Calculated properties

With ωB97M-V//ωB97X-D3(BJ), we obtain for the gas-phase ion-pair formation e⁻ + ZrF4(py) → ZrF3(py)⁺ + F⁻ + e⁻ (py: pyridine) (remark: not checked against measurements) a thermodynamic threshold energy at 0 K of 8.81 eV.

Calculations on the gas-phase dissociative ionization e⁻ + AlH3(py) → AlH3 + pyridine⁺ + 2 e⁻ (py: pyridine) with r²SCAN-D4//ωB97X-D3(BJ) (remark: not checked against measurements) yield a thermodynamic threshold energy at 0 K of 10.14 eV.

With PBE0-D3(BJ)//ωB97X-D3(BJ), we obtain for the gas-phase DI channel e⁻ + BrNO → 2e⁻ + NO⁺ + Br (remark: not checked against measurements) a thermodynamic threshold energy at 0 K of 10.81 eV.

With B2GP-PLYP-D3(BJ)//ωB97X-D3(BJ), we obtain for the gas-phase DI channel e⁻ + ZrH2F → 2e⁻ + ZrH2⁺ + F (remark: not checked against measurements) a thermodynamic threshold energy at 0 K of 13.90 eV.